Calculated properties

Within harmonic transition-state theory on optB88-vdW//rev-vdW-DF2, the reaction MoCp(CO)2(NO)* → MoCp(CO)2* + NO* on Mo(110) precovered with 6.8 O per nm² (1.75 nm² cell) (remark: the same calculation in rev-vdW-DF2 missed its lab check on clean surfaces' barriers; an adsorbed state may be short-lived; only an estimate, as no saddle converged; may be too fast, as any rise to the separated fragments isn't counted) is found to have a log10 of the forward rate constant in s⁻¹ (200 °C) of 2.2, a log10 of the forward rate constant in s⁻¹ (300 °C) of 4.1 and a log10 of the forward rate constant in s⁻¹ (400 °C) of 5.5.
Within harmonic transition-state theory on rev-vdW-DF2, the reaction Ti(C6H6)2* → Ti(cyclo[CCHCHCHCHCH])(C6H6)* + H* on Si-terminated C54-TiSi2(111) precovered with 5.5 I per nm² (1.82 nm² cell) (remark: this method missed its lab check on clean surfaces' barriers; the barrier may be too low, as DFT didn't follow the whole path; may be too fast, as any rise to the separated fragments isn't counted) is found to have a log10 of the forward rate constant in s⁻¹ (200 °C) of 4.4, a log10 of the forward rate constant in s⁻¹ (300 °C) of 5.7 and a log10 of the forward rate constant in s⁻¹ (400 °C) of 6.7.